Calculated properties

Q: What does r2SCAN on HSE06 geometries give for the O-Ge pair (O_i–Ge_Ga) in monoclinic Ga2O3 (charge 0, spin 1/2, on the Ga site with 4 O at a mean 1.84 Å, about C1 symmetry, nucleus: Ga with 4 O at 1.83 to 1.86 Å, 2.64 Å from the atom with the most spin) (remark: this charge is never the stable one; the isotropic part lacks core polarization; in a test radical the isotropic part was over 25% off the all-electron value)?
A: The Fermi contact term for ⁶⁹Ga is -39.4 MHz and the ⁶⁹Ga anisotropic hyperfine parameter b (A∥ = a + 2b) is -0.85 MHz.

Task: estimate the DD-PBE0 on HSE06 geometries result for the vacancy-Mn pair (V_Ga–Mn_Ga) in alpha-GaN (charge -3, spin 2, about Cs symmetry, nucleus: Ga with 4 N at 1.85 to 1.99 Å, 3.11 Å from the atom with the most spin, mean of 2 alike) (remark: may be spin-contaminated; the isotropic part lacks core polarization).
Answer: Fermi contact term for ⁶⁹Ga 11.6 MHz and ⁶⁹Ga anisotropic hyperfine parameter b (A∥ = a + 2b) 0.80 MHz

Q: What does r2SCAN on HSE06 geometries give for the vacancy-Zn pair (V_O–Zn_Ga) in monoclinic InGaZnO4 (P2/m, No. 10) (Ga and Zn ordered in rows, charge 0, spin 1/2, on the O site with 2 Ga and 2 Zn at a mean 1.99 Å, about Cs symmetry, nucleus: Ga with 5 O at 1.86 to 2.17 Å, 3.35 Å from the atom with the most spin, mean of 2 alike) (remark: this charge is never the stable one; the isotropic part lacks core polarization; in a test radical the isotropic part was over 25% off the all-electron value)?
A: The Fermi contact term for ⁶⁹Ga is 34.9 MHz and the ⁶⁹Ga anisotropic hyperfine parameter b (A∥ = a + 2b) is 0.86 MHz.

Q: What does PBEsol on HSE06 geometries give for interstitial Fe in zinc-blende GaAs (F-43m) (charge +2, spin 2, about C3v symmetry, nucleus: Ga with 4 As at 2.43 to 2.55 Å, 5.02 Å from the atom with the most spin, mean of 3 alike) (remark: the isotropic part lacks core polarization)?
A: The Fermi contact term for ⁶⁹Ga is 0.36 MHz and the ⁶⁹Ga anisotropic hyperfine parameter b (A∥ = a + 2b) is 1.92 MHz.

Task: estimate the HSE06 result for P on Ga's site in zinc-blende GaP (F-43m) (charge +1, spin 1/2, about C3v symmetry, nucleus: Ga with 4 P at 2.36 Å, 5.87 Å from the atom with the most spin, mean of 3 alike) (remark: the isotropic part lacks core polarization).
Answer: Fermi contact term for ⁶⁹Ga 37.9 MHz and ⁶⁹Ga anisotropic hyperfine parameter b (A∥ = a + 2b) 2.03 MHz

Task: estimate the r2SCAN on HSE06 geometries result for the Ta-Ga pair (Ta_Zr–Ga_Zr) in monoclinic ZrO2 (P2_1/c, No. 14) (charge -1, spin 1/2, about C1 symmetry, nucleus: Ga with 6 O at 1.92 to 2.23 Å, part of the defect, 3.71 Å from the atom with the most spin) (remark: the isotropic part lacks core polarization; in a test radical the isotropic part was over 25% off the all-electron value).
Answer: Fermi contact term for ⁶⁹Ga 38.0 MHz and ⁶⁹Ga anisotropic hyperfine parameter b (A∥ = a + 2b) 0.57 MHz

Task: estimate the PBEsol on HSE06 geometries result for the N-Ga pair (N_O–Ga_Zn) in B4 ZnO (charge +1, spin 1/2, about Cs symmetry, nucleus: Ga with 3 O at 1.87 to 1.88 Å and 1 N at 1.89 Å, part of the defect, 1.89 Å from the atom with the most spin) (remark: the isotropic part lacks core polarization).
Answer: Fermi contact term for ⁶⁹Ga -78.7 MHz and ⁶⁹Ga anisotropic hyperfine parameter b (A∥ = a + 2b) 2.09 MHz